First-principles data

Ti2RuNiAl2 (space group P-6m2) by SevenNet-l3i5 (machine-learned potential) -> frequency of the lowest Γ-point optical mode (negative values denote imaginary frequencies) -47.51 1/cm
MgSbS2Br (space group C2/m) by PET-OMat-S (machine-learned potential) -> frequency of the lowest Γ-point optical mode (negative values denote imaginary frequencies) 40.27 1/cm
HgZn2CdSSe3 (space group Cm), +0.75% biaxial strain in the (001) plane by Stillinger-Weber (force field) -> frequency of the lowest Γ-point optical mode (negative values denote imaginary frequencies) 61.75 1/cm
CaNi3 intermetallic (space group R-3m) by r2SCAN -> frequency of the lowest Γ-point optical mode (negative values denote imaginary frequencies) 92.59 1/cm
ordered GaP0.75As0.25 (space group R3m) by PBEsol -> frequency of the lowest Γ-point optical mode (negative values denote imaginary frequencies) 55.89 1/cm, κl,avg (300 K) 40.18 W m-1 K-1, 300 K lattice thermal conductivity (LTC) transverse to the c axis 45.57 W m-1 K-1, isotopically pure lattice thermal conductivity κ_pure at 300 K, averaged over x, y and z 41.90 W m-1 K-1
CsH2N (space group Cm) by HSE06 -> frequency of the lowest Γ-point optical mode (negative values denote imaginary frequencies) 51.92 1/cm
Ba3Li2Zn intermetallic (space group P4/mmm) by PBEsol -> frequency of the lowest Γ-point optical mode (negative values denote imaginary frequencies) 36.21 1/cm, 300 K lattice-scattering resistivity in the basal plane 82.16 uOhm cm, ρph(300 K) along c 106.7 uOhm cm, λ 0.692, electronic mean free path ℓ at 300 K 2.340 nm
strontium palladium hydride SrPdH4 (space group Immm), under +3% shear between [001] and [100] by vdW-DF2 -> frequency of the lowest Γ-point optical mode (negative values denote imaginary frequencies) 91.53 1/cm
lithium thallium iodide Li2TlI3 (space group P-4m2) by r2SCAN -> frequency of the lowest Γ-point optical mode (negative values denote imaginary frequencies) 17.89 1/cm, mean clamped-ion dielectric constant 3.936, long-wavelength refractive index n∞ averaged over polarisation directions 1.984
magnesium lanthanum nitride MgLa3N (space group Pm-3m) by MACE-MPA-0 (machine-learned potential) -> frequency of the lowest Γ-point optical mode (negative values denote imaginary frequencies) 41.07 1/cm
Pd2Ni4ZnCd5 (space group I4/mmm) by PBEsol -> frequency of the lowest Γ-point optical mode (negative values denote imaginary frequencies) 73.58 1/cm
RbNaCdSnCl6 (space group R3) by PBEsol -> frequency of the lowest Γ-point optical mode (negative values denote imaginary frequencies) 15.85 1/cm, mean clamped-ion dielectric constant 3.748, long-wavelength refractive index n∞ averaged over polarisation directions 1.936, birefringence (ne − no) -0.050